[r2SCANh] CsLi2AsO4 in I-42m: computed Eg^dir = 5.101 eV
[PBEsol] AgSbSn in R-3m (remark: doubtful): electronic density of states near the Fermi level (within about 0.2 eV) = 0.291 states/eV per atom
[MS-B86bl] TmAgSe2 in P-421m: electronic density of states near the Fermi level (within about 0.2 eV) = 0.891 states/eV per atom, spin polarization near the Fermi level = -75.89 %, maximum local spin moment = 1.642 μ_B
[PBEsol+D3] delafossite copper(I) gallium oxide, under +1.12% shear between [1-100] and [0001] (remark: doubtful): direction-averaged hole mass mh (harmonic mean) = 0.983 m_0
[r²SCAN] Ta4RhFe3 in P4/mmm: net spin moment = 0.52 μB/atom
[SCAN] Pt7Si in Fm-3m: formation energy = -0.20 eV per atom
[r²SCAN] PbHg2Te3 in P-3m1, at 1 GPa: computed band gap = 0.00 eV
[PBEsol] VFeCoGa in F-43m, under uniaxial strain of -0.8% in the [001] direction: electronic density of states near the Fermi level (within about 0.2 eV) = 0.819 states/eV per atom, average Fermi velocity = 1.473 10⁵ m/s, spin polarization near the Fermi level = 79.71 %, maximum local spin moment = 0.546 μ_B, magnetocrystalline anisotropy per atom (positive favours an easy axis over an easy plane) = -0.005 meV per atom, MAE per unit volume (positive for easy-axis anisotropy) = -0.071 MJ/m³
[PET-MAD-S 1.6 (machine-learned potential)] Cd5Se4Te in R3m: elastic tensor component C44 = 13.19 GPa, Poisson's ratio (Hill) = 0.349, longitudinal acoustic velocity (polycrystalline average) = 3.418 km/s, transverse sound velocity vt of the polycrystalline aggregate = 1.646 km/s, elastic-constant Debye temperature TD = 177.2 K
[PBEsol] Mg3La3Pt2Ni in P-62m: formation energy = -0.66 eV per atom
[PBEsol] Co2Ni2Cu3 in Imm2, under uniaxial strain of -1% in the [001] direction: volume per atom = 10.7 A^3/atom
[r²SCAN] MgCd3S3Se in Pmmm: volume per atom = 20.4 A^3/atom